[HSE06 on r²SCAN geometries] amorphous InGaZnO4 of low density (5.24 g/cm³), O atom (bonded to 2 Ga and 1 Zn; 3.64 Å from the defect) at interstitial H (charge +1; as a hydroxyl; nearest metals Ga at 2.3 Å, Zn at 2.6 Å, Zn at 2.8 Å, Ga at 3.3 Å and In at 3.5 Å) (remark: such values missed their lab check; a learned potential made the glass): ¹⁷O QCC (C_Q) = 5.30 MHz